Computed values

HSE06 with spin–orbit coupling run on YSiTe3 (space group No. 162), electrons finished: highest power factor over relaxation time (300 K) = 9.5 ×10¹⁰ W/(m K² s), highest power factor over relaxation time (600 K) = 24 ×10¹⁰ W/(m K² s), highest power factor over relaxation time (900 K) = 36 ×10¹⁰ W/(m K² s)
HSE06 with spin–orbit coupling run on TlVO2(SO4)·3H2O (space group No. 4), holes (remark: The holes are so heavy that they may hop rather than move in bands, which the calculation assumes) finished: highest power factor over relaxation time (300 K) = 9.0 ×10¹⁰ W/(m K² s), highest power factor over relaxation time (600 K) = 8.1 ×10¹⁰ W/(m K² s), highest power factor over relaxation time (900 K) = 6.3 ×10¹⁰ W/(m K² s)
HSE06 with spin–orbit coupling run on Li2BaMg2Ge2 (lithium barium magnesium germanide) (space group No. 166), electrons finished: highest power factor over relaxation time (300 K) = 8.9 ×10¹⁰ W/(m K² s), highest power factor over relaxation time (600 K) = 24 ×10¹⁰ W/(m K² s), highest power factor over relaxation time (900 K) = 41 ×10¹⁰ W/(m K² s)
r2SCAN with spin–orbit coupling run on Ca3(AsO4)2 (space group R-3m), holes finished: highest power factor over relaxation time (300 K) = 20 ×10¹⁰ W/(m K² s), highest power factor over relaxation time (600 K) = 35 ×10¹⁰ W/(m K² s), highest power factor over relaxation time (900 K) = 40 ×10¹⁰ W/(m K² s)